Computed values

Q: What does r²SCAN+rVV10 give for the reaction Si-O + H2 → Si-H + H-O of one molecule with one Si-O bond in amorphous La2Si2O7 network (single site picked for low TS energy, d(Si–O) = 1.59 Å, attacked Si coordination 4 O, leaving O coordination 1 Si + 2 La, angles to the bond at that O = 94°, 114°) (remark: this method missed its lab check on reaction energies; a learned potential made the glass; other bonds change too; the search is unsure in glasses with a metal; the attacked bond doesn't fully break)?
A: The ΔrG at 25 °C and gas partial pressures of 1 bar each is 1.48 eV, the ΔrG at 400 °C and gas partial pressures of 1 bar each is 1.99 eV and the ΔrG at 900 °C and gas partial pressures of 1 bar each is 2.68 eV.